DFT results

crystal & system & theory & remark & Zn 2p binding energy minus its mean value in the defect-free film (minimum over 15 Zn sites) [eV] & Zn 2p core-level shift (CLS) from the mean Zn 2p BE of the defect-free film, maximum across the 15 sites that are Zn [eV] & average Zn 2p binding energy of the 8 sites bonded to 3 O and 1 H minus the average for Zn in the defect-free film [eV] & average Zn 2p binding energy of the 6 sites bonded to 4 O and 1 H minus the average for Zn in the defect-free film [eV] \\
\hline
low-density a-InGaZnO₄ model with ρ = 5.53 g·cm⁻³ & nearest metal to an H on metal at interstitial H (charge -1) & HSE06 ΔSCF on r2SCAN geometries & not checked against measurements; a learned potential made the glass; without the cell's charged background, about 0.2 eV higher per unit of positive charge; some sites include a lasting rearrangement of the glass; most sites probably have a lower form & -0.56 & 0.51 & -0.15 & 0.05 \\